Simulation summary

Ni segregated to a substitutional site at the Σ5 (310)[001] STGB in fcc Cu, one Ni atom per 0.20 nm² of boundary, pulled along its normal at 0 K with the lateral lattice held, 40-site bicrystal 3.6 Å across at its narrowest with boundaries 12 Å apart, strain counted from the clean bicrystal's length, tension positive | PBEsol (remark: the boundary hardly binds this guest, so it's unlikely to reach this coverage) | σnn(ε = 0%) 1.5 GPa | σnn(ε = 3%) 7.0 GPa | σnn(ε = 6%) 11.1 GPa | σnn(ε = 9%) 14.1 GPa | σnn(ε = 12%) 16.5 GPa | σnn(ε = 15%) 18.4 GPa